Computed values

SnSb2Br2 in R-3m, No. 166 was studied in r2SCAN with independent particles and rev-vdW-DF2's gap, where absorption reaches 1 per μm (remark: 0.60 eV above the gap), where its optical absorption edge taken at α = 1 μm⁻¹ equals 0.79 eV.

Within r2SCAN, the (001) facet of MoNiB2 in Pnma, No. 62 (non-spin-polarized) is found to have a work function of 4.95 eV.

K2PdI4 in P4/mmm, No. 123 was studied in r2SCAN, of the electrons alone, at long wavelengths, where its birefringence equals 0.328 and its n equals 1.892.

Within r2SCAN, Nb2BP2O10(PO4) in P1, No. 1 is found to have an ε_∞ of 2.90, a lowest optical phonon frequency ω_opt(Γ) of 58 1/cm and a highest zone-centre phonon wavenumber with the longitudinal-optical (LO) correction of 1248 1/cm.

Within r2SCAN, LuZr2C2N in I4/mmm, No. 139 is found to have a volume of 13.1 Å³/atom.

Within r2SCAN, UB2 in P6/mmm (remark: the magnetic order is undecided) is found to have a largest local moment of 1.02 μB, a magnetisation μ_0M of 0.42 T, an absolute DOS spin polarization at E_F of 20 % and a magnetic energy difference ΔE = E_other − E_FM (lowest-energy other order) of 2.4 meV per magnetic atom.

Within r2SCAN+rVV10, CeNH in P4/nmm, No. 129 is found to have a net magnetization of 0.00 μB/atom.

YAuCl6 in C2 was studied in r2SCAN+D4, where its volume equals 29.1 Å³/atom.